Sr2IrN2 [I4/mmm] by DFT (r2SCAN) -> a-axis length 3.904 Å, length of lattice vector c 12.51 Å
Ru2AgNi3 [Pm] by hybrid DFT (HSE06) -> magnetic moment per atom 1.09 μB/atom
TaSn2(0001) surface [P6222], 12.3 Å film by r2SCAN+SOC -> work function 4.25 eV
Zr6RuTe2 [P31m], phosphorus dopant on a tellurium site (P_Te), 1 in 6 by DFT (r2SCAN) -> density of states within about 0.4 eV of the Fermi energy 0.730 states/eV per atom